DLPNO-CCSD(T)/CBS//B3LYP-D4 plus ωB97M-V/SMD solvation predicts that the aqueous oxidation of the Si-H bond of Si(SiH3)F2-H (a cluster model of silicon) by H2O2 with NH3 (3 further explicit waters, etchant at 1 mol/L, its parts already together, multistep oxidation) (remark: this method missed its lab check) has a relative Gibbs energy of the pre-reactive complex (25 °C, separated reactants as zero) of 29.5 kJ/mol, a first transition-state free energy with respect to infinitely separated reactants (silicon–oxygen bond formation and hydrogen transfer, 25 °C) of 34.9 kJ/mol, a free energy ΔG of the reaction intermediate referenced to infinitely separated reactants (adduct, 25 °C) of -9.0 kJ/mol, a relative Gibbs energy of TS2 at 25 °C (forming H-O, breaking Si-H and O-O, transferring H, separated reactants = 0) of 40.7 kJ/mol and a G_rel of the product complex (25 °C, reference: infinitely separated reactants) of -476.6 kJ/mol.

rev-vdW-DF2 gives an ordered monolayer of the sulfonic acid C6H6O3S (R-SO3H → RSO3* + H*, R = phenyl, H* on a surface anion) on bare wurtzite ZnO(10-10) (remark: not checked against measurements; a small difference, which magnifies errors) an incremental reaction energy per added molecule (2.39 → 2.98 nm⁻², negative if exothermic) of -2.7 eV and an incremental reaction energy per added molecule (2.98 → 3.98 nm⁻², negative if exothermic) of -2.0 eV.